Calculated properties

| Crystal | System | Functional | Remark | Result |
|---|---|---|---|---|
| non-crystalline In–Ga–Zn oxide with [In]:[Ga]:[Zn] = 2:1:1 | Ga atom (neighbours O at 1.82, 1.84 and 1.90 Å; H at 1.60 Å; nearest metal Ga at 3.06 Å; 1.6 Å from the defect) at an O vacancy holding one H (charge -1; as H on metal; the missing O was bonded to 2 In and 1 Ga; nearest metals In at 2.0 Å, In at 2.1 Å, Ga at 2.1 Å, Zn at 2.7 Å and Zn at 3.2 Å) | r²SCAN | such values missed their lab check; a learned potential made the glass; it may ionize in a larger cell; metals trap two of the electrons, and in HSE06 such forms are almost never as stable as charge +1 | ⁷¹Ga QCC (C_Q) -16.0 MHz; EFG asymmetry parameter η 0.82 |
| gallium zinc oxide (amorphous, 1 Ga per 2 Zn) | Ga atom (bonded to 4 O at 1.83 to 2.05 Å), pristine, quenched model 7 | HSE06 on r2SCAN geometries | such values missed their lab check; a learned potential made the glass | ⁷¹Ga QCC (C_Q) 27.8 MHz |
| indium gallium oxide (amorphous, 2 In per 1 Ga) | Ga atom (bonded to 5 O; 3.18 Å from the defect) at an O vacancy (charge +2; the missing O was bonded to 2 In and 1 Ga; nearest metals In at 2.2 Å, In at 2.2 Å, Ga at 2.9 Å, In at 3.1 Å and Ga at 3.2 Å) | LAK on r2SCAN geometries | such values missed their lab check; a learned potential made the glass | ⁷¹Ga QCC (C_Q) -9.8 MHz |
| amorphous InGaZnO4 of low density (5.53 g/cm³) | Ga atom (bonded to 4 O; 2.82 Å from the defect) at interstitial H (charge +1; as a hydroxyl; nearest metals Ga at 2.3 Å, Zn at 2.3 Å, Zn at 2.7 Å, Ga at 2.8 Å and In at 3.0 Å) | HSE06 on r2SCAN geometries | such values missed their lab check; a learned potential made the glass | ⁷¹Ga QCC (C_Q) 15.9 MHz |
| non-crystalline In–Ga–Zn oxide with [In]:[Ga]:[Zn] = 1:1:2 | Ga atom (bonded to 4 O at 1.80 to 1.90 Å), pristine, quenched model 7 | HSE06 on r2SCAN geometries | such values missed their lab check; a learned potential made the glass; the sign means little, as η is near 1 | ⁷¹Ga QCC (C_Q) 14.5 MHz |
| gallium zinc oxide (amorphous, 2 Ga per 1 Zn) | Ga atom (bonded to 4 O; 3.52 Å from the defect) at interstitial H (charge -1; as H on metal; nearest metals Ga at 1.6 Å, Ga at 2.5 Å, Zn at 2.6 Å, Ga at 2.9 Å and Ga at 3.1 Å) | HSE06 on r2SCAN geometries | such values missed their lab check; a learned potential made the glass; usually not the lowest form at this charge | ⁷¹Ga QCC (C_Q) -19.3 MHz |
| non-crystalline In–Ga–Zn oxide with [In]:[Ga]:[Zn] = 3:1:2 | Ga atom (bonded to 4 O; 3.65 Å from the defect) at an O vacancy holding two H (charge 0; as two H on metals; the missing O was bonded to 1 In and 2 Zn; nearest metals Zn at 2.0 Å, In at 2.0 Å, Zn at 2.3 Å, In at 3.2 Å and Ga at 3.5 Å) | r²SCAN | such values missed their lab check; a learned potential made the glass | ⁷¹Ga QCC (C_Q) 13.4 MHz; EFG asymmetry parameter η 0.65 |
| gallium zinc oxide (amorphous, 1 Ga per 5 Zn) | Ga atom (bonded to 4 O; 2.64 Å from the defect) at interstitial H (charge +1; as a hydroxyl; nearest metals Zn at 2.4 Å, Ga at 2.5 Å, Zn at 2.6 Å, Ga at 2.6 Å and Zn at 2.8 Å) | HSE06 on r2SCAN geometries | such values missed their lab check; a learned potential made the glass; the sign means little, as η is near 1 | ⁷¹Ga QCC (C_Q) -4.6 MHz |
| indium gallium oxide (amorphous, 1 In per 2 Ga) | Ga atom (bonded to 5 O; 3.81 Å from the defect) at interstitial H (charge -1; as a hydroxyl; nearest metals Ga at 2.4 Å, Ga at 2.6 Å, In at 2.7 Å, Ga at 2.9 Å and In at 2.9 Å) | HSE06 on r2SCAN geometries | such values missed their lab check; a learned potential made the glass; metals trap two of the electrons, and in HSE06 such forms are almost never as stable as charge +1; includes a lasting rearrangement of the glass | ⁷¹Ga QCC (C_Q) 12.0 MHz |
| gallium zinc oxide (amorphous, 5 Ga per 1 Zn) | Ga atom (bonded to 4 O; 3.88 Å from the defect) at interstitial H (charge -1; as H on metal; nearest metals Zn at 1.6 Å, Ga at 1.7 Å, Ga at 3.0 Å, Ga at 3.1 Å and Ga at 3.6 Å) | HSE06 on r2SCAN geometries | such values missed their lab check; a learned potential made the glass; usually not the lowest form at this charge | ⁷¹Ga QCC (C_Q) -18.0 MHz |
| non-crystalline In–Ga–Zn oxide with [In]:[Ga]:[Zn] = 1:4:1 | Ga atom (bonded to 4 O; 3.21 Å from the defect) at interstitial H (charge -1; as a hydroxyl; nearest metals Zn at 2.4 Å, Ga at 2.5 Å, In at 2.6 Å, Zn at 2.7 Å and Zn at 2.7 Å) | r²SCAN | such values missed their lab check; a learned potential made the glass; it may ionize in a larger cell; metals trap two of the electrons, and in HSE06 such forms are almost never as stable as charge +1; the sign means little, as η is near 1 | ⁷¹Ga QCC (C_Q) -13.2 MHz; EFG asymmetry parameter η 1 |
| indium gallium oxide (amorphous, 1 In per 1 Ga) | Ga atom (bonded to 4 O; 2.50 Å from the defect) at interstitial H (charge +1; as a hydroxyl; nearest metals Ga at 2.5 Å, In at 2.7 Å, In at 2.7 Å, Ga at 2.8 Å and In at 3.1 Å) | r²SCAN | such values missed their lab check; a learned potential made the glass | ⁷¹Ga QCC (C_Q) -19.6 MHz; EFG asymmetry parameter η 0.28 |